First-principles data

Ga1 In3 N7 Sc3 (R3m, no. 160), +0.75% (0001) biaxial strain / PBEsol / (0001) out-of-plane strain -0.377 %
corundum-type In2O3 (R-3c), +1% biaxial strain in the (0001) plane / PBE / (0001) out-of-plane strain -0.981 %
Zn4S3O (P3m1), -1% biaxial strain in the (0001) plane / PBEsol / (0001) out-of-plane strain 0.736 %
ilmenite-type LiNbO₃ (R-3, no. 148), -2.4% (0001) biaxial strain / PBEsol / (0001) out-of-plane strain 0.914 %
Al3 N1 P2 (P3m1, no. 156), +1.5% (0001) biaxial strain / PBE / (0001) out-of-plane strain -0.702 %
I1 Nb1 P1 (P-6m2, no. 187), +1% (0001) biaxial strain / PBE+D3(BJ) / (0001) out-of-plane strain -0.715 %
C2 Ge2 Si3 Sn1 (P3m1, no. 156), +1% (0001) biaxial strain / LDA / (0001) out-of-plane strain -0.350 %
delafossite CuRhO2 (R-3m), +3.6% biaxial strain in the (0001) plane / PBE / (0001) out-of-plane strain -2.635 %